Calculated properties

Task: estimate the HSE06, on the structure from r2SCAN+rVV10 result for orthorhombic barium indium oxide.
Answer: ε_∞ (HSE06) 3.87

Q: What does HSE06, on the structure from r2SCAN give for SrSn3S4 in Pm?
A: The ε_∞ (HSE06) is 9.98.

Task: estimate the HSE06, on the structure from r2SCAN result for Zn4Ta2O9 in P-3c1.
Answer: ε_∞ (HSE06) 4.18

Q: What does HSE06, on the structure from r2SCAN+rVV10 give for Sb2TeS2 in No. 166?
A: The ε_∞ (HSE06) is 19.28.

Q: What does HSE06, on the structure from r2SCAN+U give for La2NiTiO6 in No. 14?
A: The ε_∞ (HSE06) is 4.89.

Task: estimate the HSE06, on the structure from r2SCAN result for wolframite InTaO4 in P2/c.
Answer: ε_∞ (HSE06) 4.25

Task: estimate the HSE06, on the structure from r2SCAN+U+rVV10 result for Cs2MnCl4 in I4/mmm.
Answer: ε_∞ (HSE06) 2.75

Task: estimate the HSE06, on the structure from r2SCANh result for AlTa2O6 in No. 65.
Answer: ε_∞ (HSE06) 5.36

Task: estimate the HSE06, on the structure from r2SCAN+U result for hexagonal cobaltous oxide.
Answer: ε_∞ (HSE06) 4.28
When CoO (Fm-3m) is measured, the electronic permittivity is 5.4 (295 K).

Q: What does HSE06, on the structure from r2SCAN+rVV10 give for ordered In0.5Al0.5Sb in No. 115?
A: The ε_∞ (HSE06) is 11.44.

Task: estimate the HSE06, on the structure from B3LYP result for polonium(IV) oxide in No. 225.
Answer: ε_∞ (HSE06) 7.15

Q: What does HSE06, on the structure from r2SCAN0 give for barium zinc oxide in No. 152?
A: The ε_∞ (HSE06) is 3.60.